Calculated properties

crystal & symmetry & case & method & remark & result \\
\hline
VCrH & P4/nmm & - & DFT-PBE & - & crystal density 6.26 g/cm³; energy relative to the most stable decomposition products 57 meV per atom; cohesive energy 4.00 eV per atom; total density of states (TDOS) at E$_{F}$ 0.51 per eV per atom \\
MnFe$_{4}$CoSi$_{4}$ & Cm, monoclinic & - & DFT-PBE & - & magnetic moment per atom 0.40 μB per atom \\
tavorite-type Fe(SO$_{4}$)(OH) & C2/c, monoclinic & - & DFT-r2SCAN & - & average volume per atom 10.6 A^3/atom \\
Hf$_{6}$FeAl$_{2}$ & P$\bar{6}$2m, hexagonal & - & DFT-r2SCAN & - & maximum atomic magnetic moment μ$_{max}$ 1.26 Bohr magnetons; saturation magnetisation μ_0M_s 0.00 T; unsigned degree of spin polarisation at E$_{F}$ 0.0 %; FM stabilisation energy against the most favourable competing order -20 meV per magnetic atom \\
Hg$_{3}$PI$_{3}$ & Pm, monoclinic & - & DFT-HSE06 & - & computed minimum direct band gap 1.71 eV \\
Al3V3O8 & R-3m & - & r2SCAN+U & - & crystal density 4.37 g/cm³ \\
Eu$_{2}$Bi$_{2}$S$_{5}$ & P$\bar{3}$m1, trigonal & - & r2SCAN+U, with Eu²⁺ and U = 5 eV & - & energy position of the first unoccupied 4f state from r²SCAN+U 10.2 eV; position of the highest occupied 4f level (r2SCAN+U) 0.1 eV \\
KTlAg$_{2}$Se$_{2}$ & P2$_{1}$/m, monoclinic & - & DFT-PBEsol & - & formation enthalpy -0.43 eV per atom \\
KSb & P21/c & - & r2SCAN+rVV10 & - & modulus of rigidity 8 GPa; Young's modulus E 21 GPa \\
alpha-PtO$_{2}$ & P$\bar{3}$m1, trigonal & - & DFT-r2SCAN & - & average volume per atom 12.0 A^3/atom \\
Cs3BiCl6 & P21/c & - & DD-RSH-CAM with spin-orbit coupling & - & computed energy gap 5.63 eV \\
RbIrF$_{7}$ & P$\bar{1}$, triclinic & - & DFT-r2SCAN & - & average volume per atom 15.8 A^3/atom \\
LiAuO$_{2}$H$_{2}$ & Pccm & - & optB86b-vdW & - & average volume per atom 11.1 A^3/atom \\
CrMoCl$_{6}$ & Fdd2, orthorhombic & - & r2SCAN+U+rVV10 & - & average volume per atom 23.5 A^3/atom \\
CaV2O5 & Pmmn & - & DFT-r2SCAN & - & maximum atomic magnetic moment μ$_{max}$ 0.69 Bohr magnetons; saturation magnetisation μ_0M_s 0.00 T; FM stabilisation energy against the most favourable competing order -19 meV per magnetic atom \\
NiReO4 & P21/c & - & r2SCAN+U & - & formation enthalpy -1.60 eV per atom \\
ThOCl & R$\bar{3}$m, rhombohedral & - & r2SCAN+rVV10 & - & average volume per atom 21.9 A^3/atom \\
NaTi$_{2}$S$_{4}$ & R$\bar{3}$m, rhombohedral & - & DFT-r2SCAN & - & formation enthalpy -1.55 eV per atom \\
Sr4FeAlO8 & P4/mmm & - & DFT-r2SCAN & - & crystal density 5.18 g/cm³; cohesive energy 5.46 eV per atom; total density of states (TDOS) at E$_{F}$ 0.348 per eV per atom \\
Hf$_{4}$Nb$_{2}$O$_{13}$ & P$\bar{1}$, triclinic & - & DFT-PBE & - & magnetic moment per atom 0.00 μB per atom \\
TlFeCrF$_{6}$ & I$\bar{4}$m2, tetragonal & transition: Curie & r2SCAN+U fit to orders, Monte Carlo & - & Curie temperature from energy mapping 67 K \\
LaBiSb$_{4}$ & P2$_{1}$/m, monoclinic & compare: mixture & DFT (LDA) & - & V$_{0}$ (LDA) 29.60 A^3/atom; formation energy in the local density approximation -0.428 eV per atom \\
Lu3RhAg2Al3 & P-62m & - & DFT-r2SCAN & - & magnetic moment per atom 0.00 μB per atom \\
Be2CrO4F2 & P31m & - & DFT-HSE06 & - & computed energy gap 3.32 eV \\
LuAuTe2 & R-3m & - & r2SCAN+rVV10 & - & average volume per atom 27.5 A^3/atom \\
MnSn & P63/mmc & - & DFT-PBE & - & maximum atomic magnetic moment μ$_{max}$ 3.09 Bohr magnetons; saturation magnetisation μ_0M_s 0.00 T; unsigned degree of spin polarisation at E$_{F}$ 0.0 %; FM stabilisation energy against the most favourable competing order -40 meV per magnetic atom \\
Rb$_{2}$NbCl$_{4}$F$_{2}$ & C2/m, monoclinic & - & r2SCAN+rVV10 & - & formation enthalpy -2.46 eV per atom \\
TiVBe4 & P-3m1 & - & DFT-r2SCAN & - & modulus of rigidity 130 GPa; Young's modulus E 296 GPa \\
K$_{4}$Na$_{2}$O$_{3}$ & C2/m, monoclinic & - & DFT-HSE06 & - & magnetic moment per atom 0.00 μB per atom \\
RbTaS3 & P63mc & - & r2SCAN+rVV10 & - & crystal density 4.67 g/cm³; energy relative to the most stable decomposition products 18 meV per atom; cohesive energy 4.99 eV per atom \\
TiBAsO$_{6}$ & C2, monoclinic & - & DFT-HSE06 & - & magnetic moment per atom 0.00 μB per atom \\
Cs$_{4}$Ti$_{3}$F$_{13}$ & I$\bar{4}$m2, tetragonal & - & r2SCAN+U & the magnetic order is undecided & maximum atomic magnetic moment μ$_{max}$ 0.71 Bohr magnetons; saturation magnetisation μ_0M_s 0.09 T; FM stabilisation energy against the most favourable competing order 0.0 meV per magnetic atom \\